| formula | theory | remark | energy change on segregation from the lowest-energy site in bulk Rh (negative if energetically favourable) [eV] |
|---|---|---|---|
| Zn diffusion along the Σ5 (310)[001] symmetric tilt grain boundary in fcc Rh | RPBE | the same calculation in r2SCAN missed its lab check | -0.14 |